Calculated properties

Ag3Al2Cu3Ni2 (Pm, monoclinic); PBEsol; volume: 13.5 Å^3/atom
Ba2BrC2 (C2/c, monoclinic); MACE-MPA-0 (machine-learned potential); volume: 28.0 Å^3/atom
AgPd (P-6m2, hexagonal); OFR2; volume: 15.6 Å^3/atom
AgHg2Pd4 (Immm, orthorhombic); SevenNet-l3i5 (machine-learned potential); volume: 17.3 Å^3/atom
Cd2Hg2S2SeTe (Cm, monoclinic); Stillinger-Weber (force field); volume: 27.7 Å^3/atom
FeCr2Se4 (C2/m); SevenNet-l3i5 (machine-learned potential); volume: 19.2 Å^3/atom
HgZn3S4 (P3m1); PBEsol; volume: 20.6 Å^3/atom
BaPSc (P4/nmm, tetragonal); PBEsol; volume: 30.4 Å^3/atom
As5La6P (C2/m, monoclinic); SevenNet-l3i5 (machine-learned potential); volume: 29.3 Å^3/atom
Ga2Al3AsSb4 (Cm); r2SCAN; volume: 27.9 Å^3/atom
CaHf2Ir2 (Fmmm, orthorhombic); PBEsol; volume: 21.5 Å^3/atom
NSSc2 (P63/mmc, hexagonal); r2SCAN+D3(BJ); volume: 14.1 Å^3/atom
CoNi3Pt2Ru (Imm2, orthorhombic); PBEsol; volume: 12.3 Å^3/atom
Pd4Ti4Zn (I4/mmm, tetragonal); r2SCAN; volume: 15.3 Å^3/atom
GaHK (C2/m, monoclinic); SOGGA; volume: 21.0 Å^3/atom
Fe8NiPdPt4 (Amm2, orthorhombic); PBEsol; volume: 12.6 Å^3/atom
Ba4ZnCdAs2Sb2 (Cm); PBEsol+D3(BJ); volume: 31.7 Å^3/atom
La3YBi3Sb (Amm2); PBEsol; volume: 33.6 Å^3/atom
Bi2HfMgNi2 (I-42d, tetragonal); PBEsol; volume: 19.6 Å^3/atom
GaGe3Ni4Y2 (P-4m2, tetragonal); PET-OMat-S (machine-learned potential); volume: 16.0 Å^3/atom
AsLi9Sb2 (Immm, orthorhombic); PBEsol+D3(BJ); volume: 15.1 Å^3/atom
IrNi5Zn6 (Cmmm); r2SCAN; volume: 11.9 Å^3/atom
CoFe5Mn2 (R3m, rhombohedral); PET-OMat-S (machine-learned potential); volume: 10.4 Å^3/atom
BaGa2Ir (R-3m, rhombohedral); PET-OMat-S (machine-learned potential); volume: 24.2 Å^3/atom